First-principles data

| crystal | space group | functional | result | observed |
|---|---|---|---|---|
| IrTi4 | I4/m, no. 87 | MACE-MPA-0 (machine-learned potential) | compression modulus 161 GPa | - |
| Rb4SSe | R-3m | DFT-r2SCAN | enthalpy of formation -1.2 eV per atom | - |
| MoSn2S2Se4 | P-3m1, no. 164 | rVV10 | min. optical phonon freq. at Γ (imag. as negative) 20.19 cm^-1 | - |
| 4H-SiC | P63mc | GW (G0W0 from HSE06) | calculated direct gap Eg,dir 4.693 eV | SiC (3C, F-43m): smallest direct gap 6.0 eV (298 K) |